DFT results

According to HSE06+D3(BJ), NdOI [P4/nmm] has a largest spin moment on one atom of 2.835 μB.
At the DFT-HSE06 level, MoZrTi2O8 [P422] (at 3 GPa) shows a largest spin moment on one atom of 1.706 μB.
At the HSE06+D3(BJ) level, UO2Br [Cmcm] (uniaxial strain ε = +0.8% along [100]) shows a largest spin moment on one atom of 0.848 μB, an energy relative to the unstrained cell of 1.618 meV/atom and a uniaxial stress, positive in tension of 3.196 GPa.
According to DFT-HSE06, cesium hexafluoroosmate(V) [R-3m] has a largest spin moment on one atom of 2.353 μB.